Computed values

the fragmentation of adsorbed HCN into adsorbed CH and one nitrogen adatom on the Si-terminated (112) face of tetragonal WSi2 with silicon predeposited at an areal density of 14.5 atoms/nm² (A = 1.24 nm²) was studied in harmonic transition-state theory on rev-vdW-DF2 (remark: this method missed its lab check on clean surfaces' barriers; the surface itself rearranges; the search may have missed a lower arrangement of the layer), where its log10 of the reverse reaction rate per site in s⁻¹ at unit coverages and 300 °C equals -5.9 and its base-10 logarithm of the reactive sticking coefficient at 300 °C equals 0.0.